First-principles data

With r²SCAN, we obtain for Al0.75Sc0.25N in the flat-layer P6_3/mmc-type hexagonal structure (planarity imposed), cation sites 6.25% occupied by Zr and 2.08% vacant for charge neutrality (epitaxial constraint: wurtzite-phase (0001), biaxial strain +3%, single quasirandom configuration, Al32Sc12Zr3N48) (remark: not checked against measurements) an energy relative to the wurtzite film of 70.0 meV per formula unit.